First-principles data

| Compound | Symmetry | System | Functional | Remark | Mean electron effective mass [m_e] |
|---|---|---|---|---|---|
| TlC4O2F2 | P-1 | - | PBEsol | - | 1.41 |
| MgInGaSiO6 | R3 | - | AM05 | - | 0.31 |
| silver aluminum gallium selenide Ag2AlGaSe4 | I-4 | under biaxial strain of +0.8% in the (001) plane | PBEsol | - | 0.08 |
| RbAlP | C2/m | +0.8% uniaxial strain along [010] | GLLB-SC | - | 0.53 |
| YTaN2O | P4mm | pressure: 10 GPa | PBEsol | - | 0.20 |
| C4Br2F6Te | C2/c | - | r2SCAN+rVV10 | doubtful | 3.49 |
| ordered MgSe0.125Te0.875 | Fmm2 | under biaxial strain of +1.5% in the (100) plane, other dimensions fixed | r2SCAN+D3(BJ) | - | 0.21 |
| Sb4S2TeSeCl4 | Cm | - | GLLB-SC | - | 0.55 |
| C4H16B5NO11 | P1 | under biaxial strain of +0.75% in the (001) plane | PBEsol+D3 | - | 0.73 |
| Cd2ZnS2Se | P3m1 | pressure: 3 GPa | PBEsol | - | 0.10 |
| Ga5AlB2N8 | P3m1 | - | HSE06 | - | 0.33 |
| tin gallium sulfide SnGa4S7 | Pc | under biaxial strain of -2% in the (001) plane | PBEsol | doubtful | 0.45 |
| Sr2Pd2TeSeO12 | C2 | - | HSE06 | - | 2.37 |
| nickel selenite (NiSeO3) | Pnma | under biaxial strain of -1.5% in the (001) plane | HSE06 | not the ground state | 1.24 |
| potassium manganese sulfide K2MnS2 | Ibam | +1.5% strain applied along the [100] axis | PBEsol | - | 3.83 |
| HgB2C8N8 | P-3m1 | - | r2SCAN+rVV10 | - | 1.39 |